According to r2SCAN, a (10-10) film of Ta₂C (about 8 Å thick, with Ti for the outermost Ta) (remark: doubtful) has a work function Φ of 3.40 eV. At the PBEsol level, the (100) facet of Ag₂SnTe₃ (Imm2, orthorhombic) (6.8 Å film) shows a work function Φ of 4.97 eV. At the PBEsol level, the (110) facet of MoB (I4₁/amd, tetragonal) (6.6 Å film) shows a work function Φ of 4.77 eV. According to LDA, the (010) facet of NiAsP (Pca2₁, orthorhombic) (16.7 Å film) has a work function Φ of 4.81 eV. According to PBEsol, the (11-20) facet of MoP (P-6m2, hexagonal) (11.2 Å film) has a work function Φ of 4.63 eV. At the PBEsol level, the (10-10) facet of delafossite CuInO₂ (5.8 Å film) shows a work function Φ of 5.64 eV. According to r²SCAN+rVV10, the (110) facet of Cd (I4/mmm, tetragonal) (13.6 Å film) has a work function Φ of 3.98 eV. When Cd (hexagonal close-packed, P63/mmc) is measured, the work function is 4.07 eV (photoelectric). According to PBEsol, the (010) facet of RhIrO₄ (Cmmm, orthorhombic) (9.5 Å film) has a work function Φ of 6.19 eV. At the PBEsol level, a (001) film of VW₂ (about 13 Å thick ({110} on the underlying cubic axes), with Re for the outermost W) shows a work function Φ of 4.79 eV. At the LDA level, a (100) film of Pd₂PtCo₃O₆ (about 13 Å thick (on the ordered crystal's own axes), with Se for the outermost O) shows a work function Φ of 5.26 eV. At the PBE level, the (010) facet of WTiO₄ (Cmmm, orthorhombic) (13.7 Å film) shows a work function Φ of 4.77 eV. According to LDA, the (100) facet of Ag₂CuSn (Pmn2₁, orthorhombic) (6.9 Å film) has a work function Φ of 4.85 eV.